Simulation summary

At the B2GP-PLYP-D3(BJ)//ωB97X-D3(BJ) level, gaseous AsH2(SiMe3) (name: (trimethylsilyl)arsine) (remark: not checked against measurements) shows a vertical ionization potential of 8.89 eV and an adiabatic ionization energy of 8.09 eV.
According to ωB97M-V//ωB97X-D3(BJ), gaseous W(OMe)3 (name: trimethoxotungsten) (remark: not checked against measurements) has a vertical ionization potential of 6.34 eV, an adiabatic ionization energy of 5.41 eV, an adiabatic electron affinity (EA_a) of 0.23 eV and a first VDE of the corresponding monoanion of 0.60 eV.
According to r2SCAN-D4//ωB97X-D3(BJ), gaseous Ru(dmbd) (name: (2,3-dimethylbutadiene)ruthenium) (remark: not checked against measurements) has a vertical ionization potential of 6.10 eV, an adiabatic ionization energy of 6.00 eV, a vertical electron affinity EA_v of 0.43 eV, an adiabatic electron affinity (EA_a) of 0.46 eV and a first VDE of the corresponding monoanion of 0.44 eV.
According to B2GP-PLYP-D3(BJ)//ωB97X-D3(BJ), gaseous CrCl3 (name: chromium trichloride) (remark: not checked against measurements) has a vertical ionization potential of 10.98 eV, a vertical electron affinity EA_v of 3.02 eV, an adiabatic electron affinity (EA_a) of 3.74 eV and a first VDE of the corresponding monoanion of 4.34 eV.
According to r2SCAN-D4//ωB97X-D3(BJ), gaseous HOCl (name: hypochlorous acid) (remark: not checked against measurements) has a vertical ionization potential of 10.98 eV, an adiabatic ionization energy of 10.83 eV, an adiabatic EA with the anion optimized to a complex of weakly interacting fragments of 2.11 eV and a vertical detachment energy of the anion (weakly bound fragments) of 4.34 eV.
According to CCSD(T)//ωB97X-D3(BJ), gaseous VO(NH2)2 (name: diamidooxovanadium) (remark: not checked against measurements; a large triples correction) has a vertical ionization potential of 7.86 eV and an adiabatic ionization energy of 7.63 eV.
According to PBE0-D3(BJ)//ωB97X-D3(BJ), gaseous Ru(CO)3(NCMe) (name: (acetonitrile)tricarbonylruthenium) (remark: not checked against measurements) has a vertical ionization potential of 7.34 eV, an adiabatic ionization energy of 6.52 eV, a vertical electron affinity EA_v of 0.50 eV, an adiabatic electron affinity (EA_a) of 0.78 eV and a first VDE of the corresponding monoanion of 1.34 eV.
At the r2SCAN-D4//ωB97X-D3(BJ) level, gaseous GeMe3(SMe) (name: (methanethiolato)trimethylgermane) (remark: not checked against measurements) shows a vertical ionization potential of 8.20 eV and an adiabatic ionization energy of 7.99 eV.